Calculated properties

| Compound | Symmetry | System | experiment | Functional | Remark | Result |
|---|---|---|---|---|---|---|
| MoReS2Se2 | Cm | sheet, 1 layer | - | rev-vdW-DF2 | - | energy of cleavage 0.46 J/m2 |
| TiNbN2 | I41/amd | (001) surface, 10.7 Å film | - | DFT-PBEsol | - | work function 3.16 eV |
| NbScPS2 | R3m | 2D slab, 1-layer | - | PBE+D3(BJ) | - | mean nearest-neighbor separation 2.485 Å; thickness excluding van der Waals radii 6.106 Å; unit-cell parameter a 3.506 Å |
| Na2O | Fm-3m | Mg substituting for Na, 1 in 32 | - | r2SCAN+D3(BJ) | - | ΔE_sub -0.23 eV |
| B2 TiCo | Pm-3m | (110) surface, 4.2 Å film | - | DFT-PBE | - | mean nearest-neighbor separation 2.385 Å; geometric slab thickness excluding atomic radii 2.136 Å; min. internuclear distance 2.385 Å |
| Hf2MgO5 | Cmcm | - | - | DFT-PBE | - | unit-cell parameter a 3.970 Å; b-axis lattice constant 10.35 Å; unit-cell parameter c 10.47 Å; density ρ 7.125 g/cm^3; mean nearest-neighbor separation 2.023 Å; min. internuclear distance 1.979 Å |
| monoclinic ZrO2 | P21/c | (010) surface, 7.8 Å film | ZrO2 (phase not stated): electron affinity = 2.5 eV | DFT (LDA) | doubtful: the cell's symmetry or starting geometry may have kept it from a lower structure | electron affinity χ 1.74 eV |
| CuAl2 | Pmmm | (110) surface plane, thickness t = 6.5 Å | - | DFT-PBEsol | - | mean nearest-neighbor separation 2.628 Å; geometric slab thickness excluding atomic radii 4.516 Å; min. internuclear distance 2.592 Å |